Computed values

We ran DSH on cubic H8N2ClF (F-43m, cubic) and found that its calculated band gap is 9.43 eV. When trigonal ZnCd5SSe5 (P3m1, trigonal) ((0001)-plane biaxial strain: -2%) is calculated with PBE0-1/3, the calculated band gap is 2.74 eV. We ran DFT-r2SCAN on orthorhombic IrY4Te3 (Cmmm, orthorhombic) (Imma site ordering) and found that its calculated band gap is 0.00 eV. We ran DFT-HSE06 on cubic K3SbO4 (P-43n, cubic) ((001)-plane biaxial strain: -3%) and found that its calculated band gap is 4.48 eV. When orthorhombic Cu4Ni3Ru (Cmm2, orthorhombic) (applied [010]–[100] shear of +3.38%) is calculated with DFT-PBEsol, the calculated band gap is 0.00 eV. We ran M06-SX on Hf3PtS8 (P-3m1) and found that its calculated band gap is 1.78 eV. We ran optB88-vdW on Sr4Al5La (P4/mmm) (on the lattice of Sr4Mg5La) and found that its calculated band gap is 0.00 eV. We ran evGW0@r²SCAN on triclinic C6H12S2 (P-1, triclinic) and found that its calculated band gap is 5.33 eV. When orthorhombic Sn3Pd2Ni6Sb (Pmm2, orthorhombic) (under uniaxial strain of +1% in the [001] direction) is calculated with rMS-RPBEl, the calculated band gap is 0.00 eV. We ran DFT-HSE06 on trigonal Pd2RuW2Si4 (P3m1, trigonal) (in the unit cell of W2RuNi2Si4) and found that its calculated band gap is 0.00 eV. When cubic SnV (P213, cubic) (in the unit cell of VGe) is calculated with DFT (LDA), the calculated band gap is 0.00 eV. When rhombohedral Sn5S2Se2Te (R3m, rhombohedral) ((10-10) biaxial strain, ε∥ = +1.6%, ε⊥ = 0) is calculated with GW (G0W0 from r²SCAN), the calculated band gap is 0.25 eV. We ran WC on tetragonal SnZnAgNaS4 (I-4, tetragonal) ((100)-plane biaxial strain: +3%) and found that its calculated band gap is 0.80 eV. When tetragonal LiPd8 (I4/mmm, tetragonal) (in the unit cell of Pd8Cu) is calculated with DFT-PBEsol, the calculated band gap is 0.00 eV. We ran HSE06+D3 on rhombohedral AlSCl (R3m, rhombohedral) (under uniaxial strain of +0.8% in the [11-20] direction) and found that its calculated band gap is 4.80 eV. We ran DFT-HSE06 on trigonal PbCd2S3 (P-3m1, trigonal) (in the unit cell of Mg2PbS3) and found that its calculated band gap is 1.16 eV. When tetragonal CuAuPd6 (P4/mmm, tetragonal) (under uniaxial strain of -2.4% in the [001] direction) is calculated with DFT-HSE06, the calculated band gap is 0.00 eV. We ran DFT-HSE06 on tetragonal CaO2 (I4/mmm, tetragonal) and found that its calculated band gap is 5.07 eV. We ran SCAN on orthorhombic CdAg2GeSe2Te2 (Fmm2, orthorhombic) and found that its calculated band gap is 0.00 eV. We ran DFT-PBEsol on tetragonal GaZnCuIr (I-4m2, tetragonal) ((001)-plane biaxial strain: +2.4%) and found that its calculated band gap is 0.00 eV. We ran HSEsol+SOC on NaBa4Ta3O12 (Im-3m) and found that its calculated band gap is 4.49 eV. We ran DFT-HSE06 on rhombohedral HfZnO3 (R-3, rhombohedral) and found that its calculated band gap is 5.79 eV. We ran HSEsol on rhombohedral Ga4B3N7 (R3m, rhombohedral) and found that its calculated band gap is 4.02 eV. When rhombohedral Zr2Hf3C4N (R3m, rhombohedral) (in the unit cell of Hf3V2C4N) is calculated with DFT-HSE06, the calculated band gap is 0.00 eV.